Computed values

Task: estimate the PBEsol ΔSCF on r2SCAN+rVV10 geometries result for a surface Ti atom (bonded to 5 N, and to Si of the adsorbate; 0.1 Å below the adsorbate-free surface's top heavy atom) beside reacted SiBr4 (split into Br3Si (on Ti) and Br (on Ti)) on pristine TiN(100) (0.86 nm⁻² coverage) (remark: its lab check passed, but had no case like this; other products may be lower).
Answer: Ti 2p3/2 core-level shift with respect to the substrate line 0.00 eV

Task: estimate the r2SCAN ΔSCF on r2SCAN+rVV10 geometries result for a surface Ti atom (bonded to 5 O, and to O of the adsorbate; 0.7 Å below the adsorbate-free surface's top heavy atom; one of 3 alike) beside the adsorbed product of the step Ti(OiPr)4 → Ti(OiPr)3* + OiPr* on bare anatase-phase TiO2 (101) substrate (0.86 nm⁻² coverage) (remark: its lab check passed, but had no case like this; the product may have lower forms; less sure for a transition metal in a compound).
Answer: Ti 2p3/2 core-level shift with respect to the substrate line -0.07 eV, initial-state contribution to the substrate-referenced titanium 2p3/2 binding-energy shift -0.13 eV and Ti 2p3/2 XPS shift due to final-state effects, measured from the substrate's own peak 0.06 eV

Q: What does PBEsol ΔSCF on r2SCAN+rVV10 geometries give for a surface Ti atom (bonded to H and 7 Si, and to C of the adsorbate; level with the adsorbate-free surface's top heavy atom) beside intact adsorbed SiH3(NiPr2) on clean (001)-oriented C54 TiSi2 surface (0.64 nm⁻² coverage) (remark: its lab check passed, but had no case like this; the thin slab distorts; the surface is metastable, as it has a lower form; a bond of the surface opens)?
A: The Ti 2p3/2 core-level shift with respect to the substrate line is 0.50 eV.